Computed values

rearranged form of bare β-Ga2O3(010), after replacing 7.3 O per nm² by S, A = 1.37 nm² per surface cell by r2SCAN+rVV10 (remark: a rebuilt layer, which a real surface needn't reach; from a provisional projection) → ⟨ICOHP⟩ of S–Ga bonds, added S bound to 3 Ga -4.87 eV, mean sulfur–gallium bond order (ICOBI) for added sulfur bound to 3 Ga 0.71